Computed values

V<sub>6</sub>WSn (space group Pm-3) by HSE06 => volume per atom 14.3 Å3/atom
MgGa<sub>2</sub>HfO<sub>6</sub> (space group R3) by PBEsol => volume per atom 10.5 Å3/atom
wolframite-type GaTaO4 (space group P2/c), -0.5% uniaxial strain along [100] by PBEsol => low-frequency dielectric constant 22.5
KB<sub>3</sub>S<sub>5</sub> (space group P1), uniaxial strain ε = +1.2% along [010] by HSE06 => length of lattice vector a 5.478 Å, lattice constant b 6.132 Å, calculated density 1.984 g/cm^3, average nearest-neighbor distance ⟨d<sub>NN</sub>⟩ 1.981 Å, shortest B nearest-neighbour distance 1.765 Å, longest B bond length in the first coordination shell 1.956 Å
Sc<sub>3</sub>InAlN<sub>5</sub> (space group I4mm) by SCAN => formation energy from the elements -1.51 eV/atom
ordered RhSn<sub>1.5</sub>Ge<sub>0.5</sub> (space group Fmm2), constrained to the Rh<sub>2</sub>InSn<sub>3</sub> lattice by r2SCAN => lowest Γ-point phonon frequency excluding acoustic modes (imaginary reported as negative) -32.72 cm-1
ordered Hf<sub>0.5</sub>Zr<sub>0.5</sub>S<sub>2</sub> (space group C2/c) by rev-vdW-DF2 => volume per atom 21.8 Å3/atom
Co2Si (space group P63/mmc) by r2SCAN => calculated band gap 0.00 eV [observed: Co2Si (Pnma): band gap 0 eV (metallic, no gap)]
AlIn<sub>3</sub>N<sub>2</sub>PAs (space group P1) by HSE06 => volume per atom 18.9 Å3/atom
1T-NbTe<sub>2</sub>, under an applied pressure of 2 GPa by HSE06+D3(BJ) => density of states N(E) averaged over approximately E<sub>F</sub> ± 0.2 eV 0.477 states/eV per atom, ⟨v<sub>F</sub>⟩ 6.092 10⁵ m/s
ordered Mg<sub>0.75</sub>Zn<sub>0.25</sub>Pt (space group I4/mmm) by HSE06 (remark: without LO-TO splitting) => highest-frequency Γ mode without LO–TO splitting 338 cm-1
zinc blende CdS, uniaxial strain ε = -1.5% along [111] by rSCAN => calculated direct gap E<sub>g</sub>,dir 1.310 eV [observed: unstrained CdS (zincblende, F-43m): band gap 2.4 eV (300 K, direct)]